the reaction Ru(acac)3* → Ru(CH3C(O)CHC(CH2)O)(acac)2* + H* on Ru(0001) precovered with 15.7 Zn per nm², 1.59 nm² cell, acac: acetylacetonate | RPBE//rev-vdW-DF2 (remark: the reactant is unbound in this method, so this means little) | ETS − EIS, with the adsorbed reactant as initial state: 3.10 eV
decomposition of surface-bound H2O to surface-bound OH and H on Ir(111) with 7.8 coadsorbed CO per nm², 1.03 nm² cell | optB88-vdW//rev-vdW-DF2 (remark: the same calculation in rev-vdW-DF2 missed its lab check on clean surfaces' barriers; the layer rearranges into a higher form than its reference, and a lower one may exist) | ETS − EIS, with the adsorbed reactant as initial state: 0.92 eV | reverse activation energy relative to the separately adsorbed products: 0.55 eV | ETS relative to the gas-phase reactant: 0.60 eV